Calculated properties

formula	symmetry	functional	result
GdSb5O12	R-3m	DFT-r2SCAN	ab-plane hole mass 1.5 m_0; m*h,∥c 5.2 m_0
NiScSi	Pnma, orthorhombic	DFT-r2SCAN	Sc-3d N(EF) per eV per Sc atom 0.49; Ni-3d N(EF) per eV per Ni atom 0.41; Si-3p N(EF) per eV per Si atom 0.30
Pd2Ni2Ti2ZrAs4	Pm, monoclinic	DFT-r2SCAN	cell volume per atom 16.2 A^3/atom
PtV2	Fmmm, orthorhombic	DFT-r2SCAN	largest on-site spin moment (sphere-integrated) 0.67 μ_B
Np2PaNa3Se6	C2/m, monoclinic	r2SCAN+rVV10	magnitude of the Pa spin magnetic moment with spin-orbit coupling 1.15 μ_B; magnitude of the Np spin magnetic moment with spin-orbit coupling 3.63 μ_B; net μ_spin (SOC) 9.67 μB per formula unit
RhMg2Si3	P63/mmc, hexagonal	DFT-r2SCAN	Im ε_inter at ħω = 3 eV 23; Im ε_inter at ħω = 5 eV 11
Tl2ICl	R3m, rhombohedral	r2SCAN+rVV10	density of states effective mass for electrons 1.2 m_0; effective conduction band density of states (300 K) 3.1e+19 cm⁻³; gap to the next-higher conduction band 1.38 eV; effective mass of holes 0.42 m_0; hole density-of-states effective mass 0.41 m_0; 300 K effective density of valence-band states NV 6.5e+18 cm⁻³
Ga8Ag2Mg	C2/m, monoclinic	DFT-r2SCAN	first-neighbor distance r(Ga–Ga) 2.63 Å; Ag–Ga nearest-neighbor distance 2.67 Å; Mg–Ag nearest-neighbor distance 2.71 Å
Ni4La2Sb3As	P-4m2, tetragonal	DFT-r2SCAN	real part of the relative permittivity at 633 nm 2.2; imaginary part of the dielectric function at 633 nm 17
Sc3NSe	Cmcm	DFT-r2SCAN	D(EF) 0.57 per eV per atom
Y4S3	R-3m, rhombohedral	r2SCAN+rVV10	ρλ product along the least favorable axis 52.4 ×10⁻¹⁶ Ω m²
Sn2InMgBa	I-4m2, tetragonal	DFT-r2SCAN	Im ε_inter at ħω = 3 eV 16; Im ε_inter at ħω = 5 eV 4.5
Sr2GeS4	P21/m	r2SCAN+rVV10	stiffness coefficient c11 75.6 GPa; stiffness coefficient c12 20.9 GPa; stiffness coefficient c13 30.3 GPa; stiffness coefficient c22 67.9 GPa; stiffness coefficient c23 18.6 GPa; stiffness coefficient c33 79.9 GPa
USm2S5	Pnma, orthorhombic	DFT-r2SCAN	me* 0.88 m_0
SnAu2BaS4	C2221, orthorhombic	r2SCAN+rVV10	stiffness coefficient c11 89.4 GPa; stiffness coefficient c12 34.5 GPa; stiffness coefficient c13 36.4 GPa; stiffness coefficient c22 46.2 GPa; stiffness coefficient c23 22.5 GPa; stiffness coefficient c33 46.5 GPa
AuSb(PO4)2	C2/m	r2SCAN shifted to the HSE06 gap	long-wavelength refractive index 1.70; ε∞ 2.88; optical constant n at 589 nm 1.73; static electronic birefringence 0.069; double refraction for 589 nm light 0.083; Abbe number Vd 27